compound; symmetry; case; functional; lattice parameter along the a axis [Å]; unit cell dimension c [Å]; mean distance between the dopant and its 5 nearest neighbours [Å]; lattice volume change on a per-atom basis [%]
BaMgPt₂In; I4̄m2, tetragonal; Ni replacing Pt, x_Ni = 10%; r2SCAN meta-GGA; 4.424; 11.88; 2.679; -0.724